Computed values

| compound | space group | case | theory | remark | DOS within ~0.4 eV of E_F [states/eV per atom] |
|---|---|---|---|---|---|
| HfNbS4 | P-3m1 | - | AM05 | - | 0.350 |
| Si4GeC3 | P-43m | neutral antisite Si on the Ge sublattice, 32-atom cell | DFT (PBEsol) | doubtful | 0.110 |